SnCdLi2Ge2 (#160)
functional: DFT-PBEsol
density of states within about 0.2 eV of the Fermi level: 0.173 states/eV per atom

IrNi (#221), under an applied pressure of 1.5 GPa
functional: DFT-r2SCAN
density of states within about 0.2 eV of the Fermi level: 1.049 states/eV per atom
mean Fermi velocity: 4.427 10⁵ m/s

BiK2SbO6 (#225), under an applied pressure of 9 GPa
functional: DFT-PBE
remark: doubtful
density of states within about 0.2 eV of the Fermi level: 0.218 states/eV per atom

δ-WN (P-6m2)
functional: DFT-PBEsol
density of states within about 0.2 eV of the Fermi level: 0.492 states/eV per atom
mean Fermi velocity: 7.332 10⁵ m/s
shear modulus (Hill average): 180.8 GPa
Young's modulus (Hill average): 472.5 GPa
energy relative to the wurtzite structure: -66.98 meV/atom
Poisson's ratio (Hill average): 0.306
measured: WN (phase not stated): Young's modulus = 390 GPa (single crystal)

Zr2VRu3Si3 (Amm2), -4.5% uniaxial strain along [100], other dimensions held
functional: DFT-PBEsol
density of states within about 0.2 eV of the Fermi level: 0.739 states/eV per atom
spin polarisation near the Fermi level: 1.58 %
energy relative to the unstrained cell: 26.99 meV/atom
uniaxial stress, positive in tension: -13.31 GPa

Cu3Rh (#67), under an applied pressure of 2 GPa
functional: BLYP
density of states within about 0.2 eV of the Fermi level: 0.755 states/eV per atom

Nb3Sb (Pm-3n), +2% biaxial strain in the (111) plane
functional: rev-vdW-DF2
density of states within about 0.2 eV of the Fermi level: 0.589 states/eV per atom
energy relative to the unstrained cell: 11.58 meV/atom
mean in-plane stress, positive in tension: 4.935 GPa

VN (#194)
functional: DFT-PBEsol
density of states within about 0.2 eV of the Fermi level: 0.461 states/eV per atom
mean Fermi velocity: 2.790 10⁵ m/s